Calculated properties

rev-vdW-DF2 gives an ordered monolayer of the carboxylic acid C12H22O2 (R-COOH → RCOO* + H*, R = undec-10-enyl, H* on a surface anion) on pristine (110) surface of rutile SnO2 (remark: not checked against measurements; sensitive to the slab's thickness; a small difference, which magnifies errors; at one density or more, not every molecule is bonded to the surface; at one density or more, protons moved, so the layer isn't quite the equation's product) an energy change per molecule added on taking the packing density from 3.11 to 4.66 per nm² (negative if energy is released) of -1.6 eV.
r2SCAN on r2SCAN+rVV10 geometries gives a C atom (bonded to 3 H and N) of intact adsorbed MeNH2 on clean Ir(111) (0.98 nm⁻² coverage) a Bader charge on C in the ground state of 0.28 e, a final-state Bader charge of C, including the core-hole charge of -0.81 e and a number of electrons gained by the adsorbate on core-hole formation from Bader analysis, which overestimates the charge transfer of 0.39.
HISS + one-dimensional multiphonon theory with HSE06 coupling predicts that Hf on In's site next to a vacancy of Ga in InGaZnO4 (space group P2/m) (with its cations ordered, on the In site with 6 O neighbours at a mean 2.19 Å, net spin 0 μB at charge +2 and 1 μB at charge +1, in a metastable form at charge +2 and +1) (remark: the same atoms are lower as another defect; the spin is unsure; may be a broken-symmetry spin state; an unsure charge correction; from an extrapolated curve; such values missed their lab check badly, and real capture can be far faster) has a direct multiphonon-emission cross section for valence-band hole capture at 300 K, q = +1 of 3e-18 cm².
r2SCAN+rVV10 on rescaled rev-vdW-DF2 geometries gives inward transport of atomic hydrogen at the Al3Ta (110) facet terminated by aluminum (hydrogen at 1.4 atoms per nm², moving from its lowest energy minimum at depths up to 2.15 Å to its lowest at depths of 2.15 to 5 Å) (remark: not checked against measurements; a lower minimum on the outer side makes the barrier from there higher; not the effective barrier, as the route passes a lower minimum that would trap the atom) a transition-state energy relative to the initial state, excluding zero-point energy of 0.38 eV.
HSE06 gives an oxygen–zirconium divacancy in HZO (space group No. 7) (O site, 1 Hf + 2 Zr neighbours at a mean 2.11 Å, net moment 1 μB at charge -1 and 0 μB at charge -2) (remark: one charge is never the lowest (negative U); such energies were too low in their lab check) a vertical PL energy, conduction band electron captured by the defect at q = -1 of 2.68 eV and a vertical absorption energy for exciting an electron from the defect at charge -2 to the conduction band of 5.47 eV.
ωB97M-V/SMD//B3LYP-D4 with no outer waters gives [TiO(C2H6O2)(H2O)3]²⁺ dissolved in water (distorted octahedral, singlet, ligand bound by 2 alcohol OH, protonated at coordinated alcohol O ×2; ligand, in any protonation state: ethylene glycol) an IAO charge on Ti of 1.45 e, an intrinsic atomic orbital charge on the ethylene glycol ligand of 0.38 e, a q_IAO(O_oxo) of -0.54 e, a mean IAO partial charge on the H₂O ligands of 0.24 e and a highest IAO charge on any H atom of 0.457 e.
HSE06-D3(BJ)//r2SCAN+rVV10 gives the reaction Y(OCH3)2* + F* → Y vacancy + YF(OCH3)2(g) at a top Y atom (originally bonded to 8 F) on YF3(010) (1.66 nm² cell) (remark: not checked against measurements) an etch product desorption energy of 6.11 eV.
PBEsol predicts that the band of the bend of OH bonded to Hf (one mode per cell) at the reacting site before the step O-H* + ZrCl4 → O-ZrCl3* + HCl on hydroxylated monoclinic HfO2(-111), with 2.3 terminal OH and 2.3 bridging OH per nm² (1.3 nm² cell) (remark: not checked against measurements) has an IR intensity per cell from the dynamic dipole normal to the surface of 19 km/mol.